r²SCAN run on HfSiC2 (P3m1, #156), +1% uniaxial deformation along [0001] finished: average volume per atom = 13.1 Å^3/atom
LDA run on MnSi4 (Im-3m, #229) finished: average volume per atom = 14.2 Å^3/atom